Calculated properties

When Mg replacing Zn in rhombohedral AgInSc4Zn2 (R-3m) (1 in 8) is calculated with DFT-HSE06, the DOS near E_F (about ±0.4 eV) is 0.544 states/eV per atom.
When Ge substituting for Ga (site 1 of 2) in Sc3GaO6 (R-3) (1 in 4) is calculated with r²SCAN+rVV10, the substitutional energy is 3.03 eV.